formula & space group & theory & result \\
\hline
Sn center in Al$_{28}$Ga$_{18}$In$_2$N$_{48}$ & - & HSE (32% exact exchange) & energy over the unstrained binaries 33 meV per cation \\
tetragonal LiRuGe & P4/nmm, tetragonal & PBEsol & computed band gap 0.00 eV \\
3R delafossite YCuO$_2$ & - & r2SCAN & volume 15.3 Å³ per atom \\
NV⁻ defect in diamond strained by (+2, +0.6, 0)% & - & r2SCAN energies of spin-polarised determinants & zero-spin state above the triplet 0.27 eV \\